W₃S₅Se, neutral tungsten-site vacancy (next to 4 S and 2 Se) in a sheet, supercell of 27 atoms by DFT-PBEsol → height between the outermost atoms 3.404 Å, mean outward shift of the defect site's first shell of neighbours -0.025 Å, largest shift of a host atom 0.118 Å